DFT results

- Cl-covered NiAl(110) surface with Al/Ni termination (atomic Cl adlayer), A = 0.94 nm²: rev-vdW-DF2 work function (1.1 per nm²) 4.90 eV, mean Bader charge per adsorbate (1.1 per nm²) -0.70 e, work function (6.4 per nm²) 5.08 eV, mean Bader charge per adsorbate (6.4 per nm²) -0.72 e, work function (8.5 per nm²) 5.05 eV, mean Bader charge per adsorbate (8.5 per nm²) -0.72 e
- tantalum phosphide in #109, isolated 1.16 nm thick (100) slab, 7 monolayers: r2SCAN (remark: this method missed its lab check on elements' work functions; magnetic here, unlike the bulk, perhaps spuriously) work function 4.78 eV
- CoSi2 in Fm-3m, free-standing 1.01 nm diameter [110] nanowire, 24 atoms per repeat, as Co8Si16: r2SCAN (remark: this method missed its lab check on elements' work functions; magnetic here, unlike the bulk, perhaps spuriously) work function 4.75 eV
- pseudomorphic Fe overlayer on fcc Co(110), film thickness of 3 monolayers: r2SCAN+rVV10 work function 3.91 eV, shortest distance from the first layer to substrate Co 2.42 Å, Bader charge per atom of the first layer 0.13 e, magnitude of the top layer's Hirshfeld spin moment per atom 3.19 μB, top layer's d-band centre relative to the Fermi level -1.44 eV
- one Sr atom on free-standing graphene with a divacancy whose 4 rim atoms are replaced by O, where it lands, in a periodic sheet of 70 atoms: r2SCAN+rVV10 work function (on the atom's side) 4.10 eV
- H adlayer on the Rh(111) surface, A = 1.01 nm²: rev-vdW-DF2 work function (7.9 per nm²) 5.46 eV, mean Bader charge per adsorbate (7.9 per nm²) -0.16 e, work function (9.9 per nm²) 5.47 eV, mean Bader charge per adsorbate (9.9 per nm²) -0.15 e, work function (11.9 per nm²) 5.45 eV, mean Bader charge per adsorbate (11.9 per nm²) -0.14 e
- (10-11)-oriented, silicon-terminated hexagonal MoSi2 with an atomic hydrogen overlayer, A = 1.07 nm²: rev-vdW-DF2 work function (16.9 per nm²) 4.54 eV, mean Bader charge per adsorbate (16.9 per nm²) -0.53 e, work function (20.6 per nm²) 4.17 eV, mean Bader charge per adsorbate (20.6 per nm²) -0.52 e
- cobalt aluminide in #221, unsupported nanowire of diameter 1.26 nm with its axis along [111], made, 54 atoms per unit cell, composition Al27Co27: PBEsol (remark: this method missed its lab check on elements' work functions) work function 4.75 eV